{"compound": "intermetallic TiFeCuIn", "space_group": "F-43m", "method": "r2SCAN+SOC", "remark": "not the ground state; doubtful", "total magnetic moment per atom [μB per atom]": 0.4}
{"compound": "Al4NPAs2", "space_group": "P-42m", "system": "+2% biaxial strain in the (001) plane, other dimensions held", "method": "MS2", "calculated direct gap Eg,dir [eV]": 0.393}
{"compound": "zinc-blende CdS", "method": "HSE06 hybrid DFT", "calculated electronic band gap [eV]": 1.9, "measured": "band gap 2.42 eV (sphalerite, 298 K)"}
{"compound": "BaSrGa4", "space_group": "F-43m", "method": "HSE06 hybrid DFT", "remark": "without LO-TO splitting", "highest phonon wavenumber at q = 0 (without LO–TO splitting) [cm-1]": 165}